Computed values

| Formula | Symmetry | System | Theory | Remark | Average electron effective mass [m_e] |
|---|---|---|---|---|---|
| MgAg2SnS4 | I-42m | - | hybrid DFT (HSE06) | - | 0.22 |
| Cs3K2AuBi2 | R-3m | +5.4% shear strain between [0001] and [11-20] | DFT (r2SCAN) | - | 0.18 |
| CsRb3Pd2H8 | P-4 | at 1 GPa | DFT (LDA) | - | 1.01 |
| SnPb₂MgTe₄ | P2/m | - | DFT (r2SCAN) | doubtful | 0.23 |
| Sr₂Cs₂STe₂ | C2/m | - | DFT-PBEsol | - | 0.29 |
| Mg2Y2O5 | P63/mmc | - | mTASK | - | 0.64 |
| LaAsS4 | I41/a | - | TASK | - | 0.58 |
| Bi₂Sc₂Sb₂Te₉ | Cm | under 2 GPa pressure | r2SCAN+D3(BJ) | - | 0.87 |
| Cr₂SrKRbO₈ | R3m | +4.5% biaxial strain parallel to (0001), zero out-of-plane strain | DFT-PBEsol | - | 2.86 |
| YGaN2 | C2/m | - | DFT (r2SCAN) | - | 0.44 |
| BaTa2S6 | C2/m | -1% biaxial strain in the (100) plane | DFT-PBEsol | doubtful | 0.87 |
| AlKTe₂ | P4₂/m | biaxial ε∥ = +1.5%, (001) plane | SOGGA | - | 0.70 |
| C₁₄H₄Br₁₀ | P1̄ | under 1 GPa pressure | HSE06+D3 | - | 0.63 |
| BiSBr | Pnma | on the lattice of BiSI | rev-vdW-DF2 | - | 0.41 |
| SO₃ | P2₁/c | +6.75% shear, axes [001] and [010] | optB88-vdW | - | 1.36 |
| SnBa₃O₅ | P4̄3m | constrained to the Ba₃GeO₅ lattice | MS2 | - | 0.46 |
| brannerite-type V₂ZnO₆ | C2/m | ε_[001] = +2%, uniaxial | DFT-PBEsol | doubtful | 2.01 |
| C17H13F3O5S | P-1 | - | HISS | doubtful | 4.22 |
| Cu₂SrO₄ | I4₁/a | - | DFT (r2SCAN) | - | 5.91 |
| C11H24Cl6In2Te2 | P-1 | - | r2SCAN+rVV10 | - | 1.68 |
| PtSnHfS₆ | P3m1 | - | r2SCAN+D3(BJ) | - | 0.53 |
| C2H7N3Se2 | P-1 | - | HSE06+D3(BJ) | - | 1.53 |
| Sb4N6S | Pnnm | - | LAK | - | 0.32 |
| CrCdSi₄O₁₀ | P4/ncc | - | TASK | - | 5.86 |
| GdLa2O4Cl | P4/mmm | - | SOGGA | - | 0.59 |
| CCl₃F₃Pb | C2/m | - | HSE06+D3 | - | 1.90 |
| Zn2Al2S2Se3 | P-3m1 | - | r2SCAN+D3(BJ) | - | 0.30 |
| Ag₂GeS₃ | Cc | biaxial ε∥ = +3%, (001) plane | DFT-PBEsol | doubtful: the gap is so narrow that the bands may be inverted | 0.09 |
| La2Te2S | R-3m | +1.5% biaxial strain in the (0001) plane | r2SCAN+D3(BJ) | - | 0.65 |
| PbSrBiSbO6 | F-43m | - | DFT-PBEsol | - | 0.32 |
| TlHgCsCl₆ | P312 | uniaxially strained by +3% along [112̄0], zero transverse strain | DFT (r2SCAN) | - | 1.01 |
| Bi₂OS₂ | P4/nmm | - | DFT (LDA) | - | 0.20 |